Formula & Symmetry & System & Theory & Remark & Result \\
\hline
monoclinic WP2 & C2/m, #12 & (1 0 0) facet, d_slab = 7.4 Å & PBEsol & - & density of states within about 0.2 eV of the Fermi level 0.500 states/eV per atom \\
orthorhombic TaNb2 & Fmmm, #69 & - & PBEsol & - & density of states within about 0.2 eV of the Fermi level 1.457 states/eV per atom; mean Fermi velocity 4.657 10⁵ m/s \\
Zr3RuW2Si3 & - & (010)-oriented slab, ~12 Å slab cut parallel to the {10-10} planes of the hexagonal parent structure & PBE & - & density of states within about 0.2 eV of the Fermi level 0.770 states/eV per atom \\
CuZn & - & (110) film, about 8 Å thick & rSCAN & - & density of states within about 0.2 eV of the Fermi level 0.343 states/eV per atom \\
orthorhombic NiAl & Pmmn, #59 & (0 0 1) facet, d_slab = 10.2 Å & r²SCAN & - & density of states within about 0.2 eV of the Fermi level 0.550 states/eV per atom \\
cubic ScAg2Al & Fm-3m, #225 & (1 1 0) facet, d_slab = 9.2 Å & PBEsol & - & density of states within about 0.2 eV of the Fermi level 0.548 states/eV per atom \\
monoclinic PtNiGe2 & P2_1/c, #14 & (0 1 0) facet, d_slab = 5.9 Å & r²SCAN & - & density of states within about 0.2 eV of the Fermi level 0.361 states/eV per atom \\
δ-TiH2 & Fm-3m & - & PBE & - & density of states within about 0.2 eV of the Fermi level 0.584 states/eV per atom; mean Fermi velocity 1.896 10⁵ m/s \\
Mn3Ir & P63/mmc & (10-10) surface, 13.4 Å film & PBEsol & doubtful & density of states within about 0.2 eV of the Fermi level 1.015 states/eV per atom \\
rhombohedral Pb2CGe & R3m, #160 & (11-20) facet, d_slab = 9.9 Å & PBEsol & doubtful & density of states within about 0.2 eV of the Fermi level 0.411 states/eV per atom \\
hcp Ag & - & (0001) facet, d_slab = 18.8 Å & RPBE & - & density of states within about 0.2 eV of the Fermi level 0.279 states/eV per atom \\
monoclinic Hf2W2N5 & C2/m, #12 & (0 1 0) facet, d_slab = 4.3 Å & PBEsol & - & density of states within about 0.2 eV of the Fermi level 0.368 states/eV per atom \\
tetragonal CuBiOTe & P4/nmm, #129 & (1 0 0) facet, d_slab = 4.0 Å & PBEsol & - & density of states within about 0.2 eV of the Fermi level 0.132 states/eV per atom \\
orthorhombic FeCo2Pt & Pmmm, #47 & - & r²SCAN & - & density of states within about 0.2 eV of the Fermi level 0.810 states/eV per atom; mean Fermi velocity 3.349 10⁵ m/s; spin polarisation near the Fermi level -66.62 %; largest spin moment on one atom 2.949 μB \\
trigonal TaWCO & P3m1, #156 & (11-20) facet, d_slab = 9.1 Å & PBE & - & density of states within about 0.2 eV of the Fermi level 0.357 states/eV per atom \\
B2 AlRu & Pm-3m, #221 & (1 1 0) facet, d_slab = 4.2 Å & PBE & - & density of states within about 0.2 eV of the Fermi level 1.536 states/eV per atom \\